r2SCAN+D3(BJ) run on ordered HfSe0.5Te1.5 [P-3m1], neutral interstitial lithium, calculated in a cell of 36 atoms finished: max. displacement of host atoms = 0.069 angstrom
DFT (PBEsol) run on Mg5Zn [R32], (10-10)-oriented surface, 9.2-Å-thick slab finished: E_surf = 0.77 J/m²
DFT (r2SCAN) run on MgCd2Se3 [P-3m1], (10-10)-oriented surface, 6.8-Å-thick slab finished: E_surf = 0.72 J/m²
optB88-vdW run on BaPt4In6 [P-6m2] finished: density of states within about 0.4 eV of the Fermi energy = 0.367 states/eV per atom